| crystal | theory | remark | rate constant k(25 °C) per path for hops along the step's lower edge [s⁻¹] | rate constant k(100 °C) per path for hops along the step's lower edge [s⁻¹] | rate constant k(250 °C) per path for hops along the step's lower edge [s⁻¹] | rate constant k(400 °C) per path for hops along the step's lower edge [s⁻¹] |
|---|---|---|---|---|---|---|
| isolated Ru adatom at the B-type step (triangular microfacet) on Cu(111) | transition-state theory on PBEsol with r2SCAN+rVV10's prefactor | the same calculation in r2SCAN+rVV10 missed its lab check on barriers; the adatom is metastable, as it's lower once it enters or rearranges the surface | 51000 | 1.8e+06 | 1e+08 | 9.8e+08 |